Calculated properties

a Si₂Ge-back-bonded Ge dangling bond near the interface of SiO₂ with strain-free Si₀.₇₅Ge₀.₂₅(001) (1.4 Å into the Si0.75Ge0.25 from interface 1, total charge 0, reaction: Ge• + H2 → Ge-H + H) was studied in LC-ωPBE (remark: one path at one site in one model; an end point may not be fully relaxed; the same calculation in HSE06 missed its lab check), where its reaction energy ΔEr with non-interacting reactants and non-interacting products equals 1.31 eV.
A Si dangling bond (backed by three Si, a centre of the Pb family) near the interface of nitrided SiO2 on Si(001) (1.0 Å into the Si from interface 1, total charge 0, reaction: Si• + H2 → Si-H + H) was studied in r2SCAN+rVV10 (remark: one path at one site in one model; the same calculation in HSE06 missed its lab check), where its reaction energy ΔEr with non-interacting reactants and non-interacting products equals 1.41 eV.
Within HISS, a Ga dangling bond back-bonded to three N atoms near the interface of Si₃N₄ on the polar faces of GaN (0.6 Å into the GaN from interface 1, the Ga face, (0001), of GaN against Si3N4, total charge 0, reaction: Ga• + H2 → Ga-H + H) (remark: one path at one site in one model; an end point may not be fully relaxed; not checked against measurements) is found to have a reaction energy ΔEr with non-interacting reactants and non-interacting products of 0.95 eV.
a Si dangling bond (backed by three Si) near the interface of HfSiO4 on Si(001) (0.5 Å into the Si from interface 2, the lower (001) face of Si against HfSiO4, total charge 0, reaction: Si• + H2 → Si-H + H) was studied in LC-ωPBE (remark: one path at one site in one model; an end point may not be fully relaxed; the same calculation in HSE06 missed its lab check), where its reaction energy ΔEr with non-interacting reactants and non-interacting products equals 0.95 eV.
a Ga dangling bond back-bonded to three N atoms near the interface of SiO₂ on the polar faces of Al₀.₂₅Ga₀.₇₅N (0.6 Å into the Al0.25Ga0.75N from interface 1, the metal face, (0001), of Al0.25Ga0.75N against SiO2, total charge 0, reaction: Ga• + H2 → Ga-H + H) was studied in RPBE (remark: one path at one site in one model; not checked against measurements), where its reaction energy ΔEr with non-interacting reactants and non-interacting products equals 1.52 eV.
Within RPBE, a silicon dangling bond with C_2O back-bonds near the interface of a SiO₂ layer on 3C-SiC(001) (0.8 Å into the 3C-SiC from interface 1, total charge 0, reaction: Si• + HF → Si-F + H) (remark: one path at one site in one model; not checked against measurements) is found to have a reaction energy ΔEr with non-interacting reactants and non-interacting products of 1.14 eV.
an In dangling bond (backed by two As and one O) near the interface of HfO2 on In-terminated InAs(001) (0.3 Å into the InAs from interface 1, the upper cation-terminated (001) face of InAs against HfO2, total charge 0, reaction: In• + H2 → In-H + H) was studied in RPBE (remark: one path at one site in one model; an end point may not be fully relaxed; not checked against measurements), where its reaction energy ΔEr with non-interacting reactants and non-interacting products equals 2.30 eV.
three-coordinated Si defect (2 × N, 1 × O neighbors) near the interface of Si(001) with Si₄O₅N₂ (1.9 Å into the amorphous Si4O5N2 from interface 1, total charge 0, reaction: Si• + HF → Si-F + H) was studied in LC-ωPBE (remark: one path at one site in one model; the bonds that change differ from those named; may include a change elsewhere in the stack; not checked against measurements), where its reaction energy ΔEr with non-interacting reactants and non-interacting products equals -0.87 eV.